compound	method	nearest surface Al distance from adsorbate C [Å]	nearest surface Ru distance from adsorbate C [Å]	nearest surface Ru distance from adsorbate H [Å]	nearest surface Al distance from adsorbate O [Å]	longest carbon-hydrogen bond length in the adsorbate [Å]	longest C-C bond length in the adsorbate [Å]
CH<sub>2</sub>CCHCO on the mixed aluminum/ruthenium-terminated RuAl (110) surface	rev-vdW-DF2	2.23	2.03	1.83	1.89	1.19	1.43